Calculated properties

| Formula | Space group | Case | Method | Remark | Result |
|---|---|---|---|---|---|
| Sr2Cu3O5 | Cmmm | N substituting for O (site 2 of 3), 1 in 20 | LDA | doubtful: it includes the strain energy of another functional's geometry | substitutional energy 3.48 eV |
| ordered MgSn$_{0.5}$Si$_{0.5}$P$_{2}$ | I$\bar{4}$, No. 82 | - | HSE06 | - | calculated largest spacing between adjacent energy levels near the Fermi level 2.338 eV; calculated energy gap between occupied and unoccupied states 2.338 eV |
| Cl$_{6}$HgPt | C2/m, No. 12 | 2D sheet, 3-layer | SCAN+rVV10 | - | cleaving energy 0.26 J m⁻² |
| BaGePd$_{2}$ | R$\bar{3}$m, No. 166 | (11$\bar{2}$0) face, 8.7 Å thick film | rMS-RPBEl | - | density of states within about 0.2 eV of the Fermi energy 0.823 states/eV per atom |
| ScMnFe2C | P4/mmm | - | PBEsol | - | density of states within about 0.4 eV of the Fermi energy 0.956 states/eV per atom; largest atomic spin magnetic moment 1.478 μB |
| CuIr$_{4}$La$_{2}$Si$_{3}$ | P$\bar{4}$m2, No. 115 | neutral vacancy on the Ir sublattice (site 1 of 3), simulation box of 30 atoms | r2SCAN | - | mean outward NN displacement Δr around the defect -0.057 Å; maximum displacement of a host atom from its unrelaxed position 0.109 Å |
| MgCdZn2O4 | R3m | neutral Cd-on-Mg antisite, 32-atom cell | HSEsol | - | calculated largest spacing between adjacent energy levels near the Fermi level 1.709 eV; calculated energy gap between occupied and unoccupied states 1.709 eV |
| CaGa$_{3}$Ru$_{2}$ | Cmcm, No. 63 | (110) face, 12.1 Å thick film | r2SCAN | - | E$_{surf}$ 1.43 J m⁻² |
| GeInTe$_{3}$ | P$\bar{3}$1m, No. 162 | 2D sheet, 2-layer | HSE12 | - | calculated min. direct gap 1.620 eV |
| Ag$_{8}$Sn | I4/mmm, No. 139 | (001) face, 4.1 Å thick film | r2SCAN | - | average nearest-neighbor distance 2.841 Å; film thickness t from the outermost nuclear positions 2.309 Å; minimum interatomic distance 2.828 Å |
| SrMg6AlIn | P4mm | - | r2SCAN | - | density ρ 2.778 g/cm^3; average nearest-neighbor distance 2.975 Å; lattice constant a 4.642 Å; c 10.41 Å; average distance d$_{avg}$ from Al to the 5 nearest atoms 2.801 Å; average distance d$_{avg}$ from In to the 5 nearest atoms 2.873 Å |
| AuMoTi$_{2}$ | P4/mmm, No. 123 | (110) face, 4.5 Å thick film | r2SCAN+SOC | - | density of states within about 0.2 eV of the Fermi energy 0.852 states/eV per atom |
| Mo$_{2}$NiRu$_{3}$ | P3m1, No. 156 | (11$\bar{2}$0) face, 8.1 Å thick film | r2SCAN+rVV10 | - | workfunction 4.30 eV |
| ordered In$_{0.6}$Al$_{0.4}$Sb | R3m, No. 160 | (11$\bar{2}$0) face, 9.0 Å thick film | PBEsol | - | E$_{surf}$ 0.47 J m⁻² |
| LiO$_{4}$PZn | I$\bar{4}$, No. 82 | (100) face, 11.8 Å thick film | SCAN | doubtful: it includes the strain energy of another functional's geometry | E$_{surf}$ 0.75 J m⁻² |
| AlCoCuIr | F$\bar{4}$3m, No. 216 | (110) face, 8.2 Å thick film | HSE03 | - | calculated energy gap 0.00 eV |